Calculated properties

1. ordered LiIn0.5Al0.5 (space group F-43m), (210) face: r2SCAN meta-GGA work function φ 3.80 eV
2. Ba6Ni5O15 (space group R32), temperature: 300, mass of: Ba, mass: 87.6: Boltzmann equation in r²SCAN+U, with Ba's mass set to 87.6 (remark: without scattering by spins) directionally averaged κL at 300 K from the r2SCAN+U phonon BTE with one element's mass altered 2.38 W/(m·K), maximum directional κ_lat at T = 300 K from the phonon BTE with r²SCAN+U force constants and an artificial mass for one element 2.96 W/(m·K), r2SCAN+U BTE phonon thermal conductivity κph in the direction of poorest heat conduction at 300 K, with one element's atomic mass changed 2.09 W/(m·K), lattice thermal conductivity anisotropy ratio κ_max/κ_min at 300 K (BTE, r2SCAN+U, one element's mass changed) 1.41, r2SCAN+U BTE mean phonon thermal conductivity κph at 300 K with no isotope disorder and the mass of one element substituted 2.39 W/(m·K), κL along a at 300 K (r2SCAN+U BTE, one element's mass changed) 2.09 W/(m·K)
3. MgO6Sr2Te (space group R-3): r2SCAN meta-GGA density ρ 5.65 g/cm3, formation energy with respect to competing phases -64 meV/atom, atomisation energy per atom 5.01 eV atom⁻¹
4. C2ReSc (space group P63/mmc): r²SCAN, from the Fermi surface mean plasma energy ħω_p 1.95 eV
5. NaNbO5Si (space group Pna21): r2SCAN meta-GGA density ρ 3.30 g/cm3, formation energy with respect to competing phases 49 meV/atom, atomisation energy per atom 6.11 eV atom⁻¹
6. CHf4N3 (space group P4/mmm), start: r²SCAN: G0W0@r²SCAN excited-electron lifetime at 2 eV from one-shot GW 8.5 fs, G₀W₀ IMFP for 2 eV electrons 8.1 nm, τh at 2 eV (G₀W₀) 9.7 fs, hole λ_inel (2 eV, G₀W₀) 7.4 nm, G₀W₀ IMFP for 5 eV electrons 1.2 nm
7. As2BaHg2 (space group Pnma): r2SCAN meta-GGA magnetization M 0.00 μB per atom
8. Cu8Se11Si29 (space group Pmm2): r2SCAN meta-GGA atomic volume 20.3 A^3/atom
9. divanadium pentasulfide (V2S5) (space group Fdd2), (201) face: r2SCAN meta-GGA (remark: perhaps lowered by a distortion) surface energy γ 0.12 J/m²
10. BiCsGeMg3 (space group P4/nmm): HSE06 hybrid DFT calculated smallest direct gap 0.87 eV, calculated band gap in the presence of spin-orbit coupling 0.49 eV, density ρ 4.53 g/cm3, formation energy with respect to competing phases 36 meV/atom
11. Ba5Bi6O18 (space group P321): r2SCAN meta-GGA density ρ 7.74 g/cm3, formation energy with respect to competing phases 21 meV/atom, atomisation energy per atom 4.41 eV atom⁻¹, density of states at the Fermi energy 0.10 per eV per atom
12. Bi3ClS4 (space group P21/m): an optimally tuned hybrid (PBE-based) short-range HFX fraction αSR (tuned) 22.6 %, mean-square spread of the Wannier orbital chosen for optimal tuning 3.20 Å²
13. Li2N4Zr3 (space group R-3m): r2SCAN meta-GGA ΔR between polarizations at 633 nm 10 points, CIELAB a* − b* -39
14. LiPt2Ag2 (space group P63/mmc): r2SCAN meta-GGA magnetization M 0.00 μB per atom
15. Hf2AsSe2 (space group R-3m): r²SCAN+D4 density ρ 8.48 g/cm3, formation energy with respect to competing phases 26 meV/atom, density of states at the Fermi energy 0.28 per eV per atom
16. Cr3Se2Te2 (space group P-3m1): r²SCAN+rVV10 (remark: the magnetic order is undecided) magnetization M 1.43 μB per atom
17. AuCHf2 (space group P63/mmc): r2SCAN meta-GGA rigidity modulus 64 GPa, Young's modulus (Y) 170 GPa
18. BeS3Si (space group C2221): GW (G0W0@r²SCAN) calculated VBM–CBM gap 4.40 eV
19. beta-strontium disilicide: r2SCAN meta-GGA magnetization M 0.00 μB per atom
20. ordered ZnSb1.5As0.5 (space group P21/c), temperature: 300: Boltzmann equation in PET-MAD, on a structure that the potential relaxed and DFT didn't average κL at 300 K (MLIP, BTE) 6.59 W/(m·K), lattice contribution to the thermal conductivity at 300 K, maximum over all directions (Boltzmann transport, machine-learnt potential) 7.79 W/(m·K), lowest directional lattice thermal conductivity at 300 K from the Boltzmann transport equation with a machine-learning interatomic potential 5.88 W/(m·K), MLIP-based Boltzmann-transport lattice thermal conductivity anisotropy (highest/lowest direction) at 300 K 1.33, direction-averaged LTC in the isotopically pure limit at 300 K (MLP-based phonon BTE) 6.66 W/(m·K), mean relative phonon linewidth at 300 K (BTE, machine-learning potential) 0.93 %
21. CLiO2Ti2 (space group P-3m1), spin-orbit: if heavy: r2SCAN meta-GGA 300 K resistivity of 8-nm-wide square nanowires from r2SCAN, corrected for spin-orbit interaction where applicable 24.6 μΩ cm
22. B6LiSi7 (space group Cmce): r2SCAN meta-GGA atomic volume 13.8 A^3/atom
23. Be4MgTe5 (space group P21): HSEsol formation enthalpy -0.57 eV atom⁻¹
24. ClN2Y3 (space group P63/mmc): r2SCAN meta-GGA rigidity modulus 68 GPa, Young's modulus (Y) 167 GPa
25. CdLiNaTe2 (space group P3m1): r²SCAN+rVV10 density ρ 4.70 g/cm3, atomisation energy per atom 2.73 eV atom⁻¹
26. COs2Tc2 (space group P63/mmc): a learned potential, on a structure that the potential relaxed and DFT didn't MLIP-relaxed volume (no DFT relaxation) 12.28 A^3/atom, E_f (MLIP energy and geometry, not DFT-relaxed) -0.030 eV atom⁻¹, MLIP energy above competing phases (MLIP-relaxed structure, no DFT relaxation) 37 meV/atom
27. Ag2Mg4PdPt (space group P4/mmm): r²SCAN+rVV10 density ρ 7.73 g/cm3, formation energy with respect to competing phases 6 meV/atom, atomisation energy per atom 3.52 eV atom⁻¹, density of states at the Fermi energy 0.32 per eV per atom
28. FeNi2 (space group I41/amd): r2SCAN meta-GGA formation enthalpy -0.11 eV atom⁻¹
29. HfN4Nb2O (space group Cmc21): Meep, on r²SCAN with the gap of HSE06 extinction ratio of the wire grid at 248 nm 41.3 dB, 248 nm transmittance as a wire-grid polarizer 42 %
30. Hf2NiPdGe2 (space group P-4m2): r2SCAN meta-GGA incompressibility 152 GPa
31. Cs6SBr (space group C2/m): r2SCAN meta-GGA unscreened plasma frequency ωp from the r²SCAN functional 1.92 eV, ρ(300 K) for 8 nm × 8 nm wire from r2SCAN 69.5 μΩ cm, phonon-limited resistivity at 77 K from the Ziman formula (r2SCAN) 9.60 μΩ cm, electron transport lifetime τtr at 300 K (Drude model, r2SCAN) 33.0 fs, phonon-limited temperature coefficient of resistivity α (r2SCAN, 300 K) 0.337 % per K, electrical resistivity anisotropy ratio (max/min) 2.80
32. PtBr2 (space group Pnnm): r2SCAN meta-GGA formation enthalpy -0.27 eV atom⁻¹; vs lab value: PtBr2 (phase not stated): formation enthalpy -80 kJ/mol (298 K)